When Ba$_{2}$GeBiAs (P2$_{1}$/m) is calculated with r2SCAN+rVV10, the Drude plasma frequency is 1.06 eV, the rms Fermi velocity ⟨v_F²⟩^(1/2) is 3.58 ×10⁵ m/s, the resistivity–mean free path product (ρλ) is 163 ×10⁻¹⁶ Ω m², the smallest principal plasma frequency is 0.76 eV, the highest plasma frequency ω$_{p}$ in any direction is 1.46 eV and the ρλ product along the best axis is 94.1 ×10⁻¹⁶ Ω m². When Ge$_{3}$SbTe$_{6}$ (P2$_{1}$/m) is calculated with r2SCAN+rVV10, the Drude plasma frequency is 1.78 eV, the rms Fermi velocity ⟨v_F²⟩^(1/2) is 4.00 ×10⁵ m/s, the resistivity–mean free path product (ρλ) is 65.6 ×10⁻¹⁶ Ω m², the smallest principal plasma frequency is 1.11 eV, the highest plasma frequency ω$_{p}$ in any direction is 2.41 eV and the ρλ product along the best axis is 35.6 ×10⁻¹⁶ Ω m².